First-principles data

Within DFT (r2SCAN), GaAlAsP (R3m, No. 160) is found to have a heat of formation of -0.57 eV/atom.
Within r²SCAN+U+rVV10, hexagonal FeInO3 is found to have a heat of formation of -1.81 eV/atom.
Within diffusion Monte Carlo on cohesion (with LDA's fixed nodes), K3SiTe3 (C2/m, No. 12) is found to have a DMC atomization energy per atom of 3.10 eV/atom.
Within hybrid DFT (HSE06), Pb3Os2O8 (P2) is found to have a computed band gap of 0.76 eV.
Within DFT (r2SCAN), MnP-type nickel monosilicide (Pnma, No. 62) is found to have a rigidity modulus of 92 GPa and a tensile modulus of 236 GPa. In the lab, NiSi (Pnma) shows a Young's modulus of 132 GPa (average for polycrystalline thin film).
Within r²SCAN+rVV10, the (10-13) facet of Cs3Eu2F9 (P-3m1, No. 164) (remark: perhaps lowered by a distortion) is found to have a surface formation energy of 0.28 J/m².
Within DFT-PBEsol, YMnC2 (Amm2) is found to have a highest magnetic moment on any atom of 1.36 Bohr magnetons, a saturation magnetization of 0.00 T, an absolute spin polarisation at the Fermi level of 0.00 % and an energy by which FM order is favored over the best competing order of -49 meV per magnetic atom.
Within PBEsol+U+V, BaTmCuFeO5 (P4mm, No. 99) (element: Cu) is found to have an average linear-response Hubbard U of 9.82 eV, a linear-response inter-site V averaged over the ligands of 0.97 eV and a d-orbital contribution to the valence band maximum from PBEsol+U+V of 11 %.
Hf2TaC2N (P-3m1, No. 164) was studied in DFT (r2SCAN), where its heat of formation equals -1.29 eV/atom.
Na2VMnH6 (P4/mnc, No. 128) was studied in r²SCAN+rVV10, where its net spin moment equals 0.00 μB/atom.
In2GeSe5 (Pnma, No. 62) was studied in r²SCAN+rVV10, where its net spin moment equals 0.00 μB/atom.
TlFeO2 (P21, No. 4) was studied in r²SCAN+rVV10, where its highest magnetic moment on any atom equals 3.51 Bohr magnetons, its saturation magnetization equals 0.00 T and its energy by which FM order is favored over the best competing order equals -389 meV per magnetic atom.
The (10-14) facet of Sr4Tc5O15 (R-3m, No. 166) was studied in DFT (r2SCAN) (remark: perhaps lowered by a distortion), where its surface formation energy equals 1.43 J/m².
TaAu3 (Pm-3m) was studied in r²SCAN+rVV10, where its volume equals 17.6 Å³ per atom.
Sr5GeAs2 (P21/c) was studied in DFT (r2SCAN), where its ρ equals 4.14 g/cm3, its energy above the convex hull of competing phases equals 38 meV/atom and its E_coh equals 3.37 eV/atom.
CoMnGaCrN4 (P3m1, No. 156) was studied in DFT (r2SCAN), where its ρ equals 6.10 g/cm3, its energy above the convex hull of competing phases equals 174 meV/atom and its E_coh equals 4.53 eV/atom.